Computed values

* ordered W0.5Mo0.5STe (space group P-3m1): MS1 calculated E_LUMO − E_HOMO 0.000 eV
* Nb2CP (space group P63/mmc), neutral C vacancy, 32-atom cell, from the pure elements: PET-OMat-S (machine-learned potential) E_f 1.0 eV
* ordered AgIn0.5Ga0.5Te2 (space group I-42m), Al at the In position (Al_In), 1 in 4: DFT (r2SCAN) unit-cell parameter a 6.250 Å, cell parameter along the c axis 13.08 Å, avg. dopant–NN distance (4 neighbors) 2.681 Å, relative change in volume per atom -1.235 %
* V-Ir-Cu compound V2Ir9Cu (space group P4/mmm): DFT (r2SCAN) unit-cell parameter a 3.807 Å, cell parameter along the c axis 11.42 Å
* TaSn3Se8 (space group P-3m1), neutral Se-on-Sn antisite (site 1 of 2), 36-atom cell, from the pure elements: rev-vdW-DF2 E_f 1.4 eV
* Ba3Mg2 (space group P4/mmm), (101) surface, 8.4 Å film: r²SCAN+SOC electron work function 2.6 eV
* Cl2 F1 H1 K1 V1 (space group Pmmm): DFT (r2SCAN) total magnetic moment per atom 0.3 μB/atom
* As2 Ge1 La4 (space group I-42d), Al at the As position (Al_As), 1 in 8: DFT (LDA) (remark: doubtful: it includes the strain energy of another functional's geometry) ΔE_sub 2.8 eV
* Ba-Ag compound BaAg2 (space group P6/mmm), (11-20) facet, 9.6 Å film: optB88-vdW (remark: doubtful) average DOS within approximately ±0.2 eV of the Fermi level 0.486 states/eV per atom
* Sn6SiO8 (space group F-43m): hybrid DFT (HSE06) calculated widest DOS gap near the Fermi level E_F 2.250 eV, calculated E_LUMO − E_HOMO 2.250 eV
* P1 Te1 Y2 (space group R-3m), neutral Y self-interstitial (Y_i), 28-atom cell, from the pure elements: DFT (r2SCAN) E_f 5.0 eV
* ordered Sr0.75Ca0.25O (space group Cmmm), S at the O position (S_O) (next to 2 Ca and 4 Sr), 1 in 16: hybrid DFT (HSE06) unit-cell parameter a 7.253 Å, unit-cell parameter b 10.30 Å, cell parameter along the c axis 3.619 Å, avg. dopant–NN distance (6 neighbors) 2.740 Å, relative change in volume per atom 3.767 %
* Ir-Pt-Ni compound IrPt7Ni2 (space group Cm): DFT-PBEsol DOS spin polarization near E_F -16.03 %, maximum local spin moment 0.722 μ_B, enthalpy of mixing ΔH_mix from the R-3m end members Ir4Ni and Pt4Ni 26.14 meV atom⁻¹
* Sr3Si2As4 (space group C2/c), (001) surface, 12.4 Å film: DFT (r2SCAN) mean nearest-neighbour distance 2.596 Å, vertical distance between the film's topmost and bottommost nuclei 9.666 Å, min. internuclear distance 2.264 Å
* Sr-Pt-Au-Ga compound Sr2Pt3AuGa4 (space group C222), Al at the Ga position (Al_Ga) (site 2 of 3), 1 in 12: r²SCAN+SOC (remark: doubtful: it includes the strain energy of another functional's geometry) ΔE_sub -0.3 eV
* La-Ag-Cu compound La5Ag4Cu (space group P4/mmm): PET-MAD-S 1.6 (machine-learned potential) G_VRH 8.55 GPa, polycrystalline Young's modulus (Hill) 24.34 GPa, second-order elastic constant C11 58.56 GPa, second-order elastic constant C12 52.70 GPa, second-order elastic constant C13 49.63 GPa, second-order elastic constant C33 58.98 GPa
* In-Sn compound In7Sn3 (space group P6_3mc): DFT-PBEsol average DOS within approximately ±0.4 eV of the Fermi level 0.518 states/eV per atom
* LaFeIrSi2 (lanthanum iron iridium silicide) (space group I-4m2), (100) facet, 12.2 Å film: hybrid DFT (HSE06) total magnetic moment per atom 0.5 μB/atom
* ordered In0.6Al0.4P0.6Sb0.4 (space group R3m): hybrid DFT (HSE06) calculated E_g (direct) 0.308 eV
* Ga5Al2Sb7 (space group P1), neutral Sb-on-Ga antisite (site 2 of 3), 28-atom cell, from the pure elements: r²SCAN-L (remark: doubtful: it includes the strain energy of another functional's geometry) E_f 2.0 eV
* ordered MoSe0.5Te1.5 (space group Cm), freestanding sheet, 2 layers: r²SCAN+rVV10 (remark: doubtful) hole conductivity effective mass (directional harmonic mean) 0.680 m0
* Ba-Ag-Ga compound Ba4Ag2Ga (space group R-3m), Pb at the Ag position (Pb_Ag), 1 in 8: DFT-PBEsol ΔE_sub -0.7 eV
* ordered Ga0.5Al1.5NP (space group P3m1), (11-20) facet, 7.0 Å film: DFT (r2SCAN) electron affinity χ 3.7 eV
* BaMnFeP2 (barium manganese iron phosphide) (space group I-4m2), (100) facet, 5.7 Å film: hybrid DFT (HSE06) total magnetic moment per atom 1.3 μB/atom